Simulation summary

crystal & symmetry & case & theory & result \\
\hline
Zr3Ir & P4/mmm & - & r2SCAN meta-GGA & energy of formation -0.47 eV/atom \\
LT-zirconium(IV) molybdate & - & - & HSE06 hybrid DFT & least vertical distance from the electrons' band to the next, near its edge, in HSE06, up to 5 eV 0.15 eV \\
orthorhombic CaB5O7F3 & #36 & - & DD-r2SCANH & excess of the least direct gap over the band gap by DD-r2SCANH 0.00 eV \\
orthorhombic CdAl2SeS3 & #62 & (001) surface plane & r2SCAN+rVV10 & ionization energy 6.37 eV \\